DFT results

| Formula | Symmetry | Case | Theory | ρ(300 K) [μΩ·cm] |
|---|---|---|---|---|
| Ga5PtSc3 | #189 | - | r²SCAN | 28.0 |
| Mo4Pt3Ag | Cmm2 | - | r²SCAN | 32.2 |
| CuAgZr2 | #99 | - | r²SCAN | 18.4 |
| AlIrW6 | #200 | - | GGA-PBEsol | 82.8 |
| V3NbTa2C3 | #156 | - | GGA-PBEsol | 31.0 |
| InNb | #11 | - | r²SCAN | 24.7 |
| SnNi2Sb | #187 | (0001) plane strained biaxially by -1.2% | r²SCAN | 8.8 |
| AgPt | P4/nmm | 4 + 4 superlattice | GGA-PBEsol | 11.0 |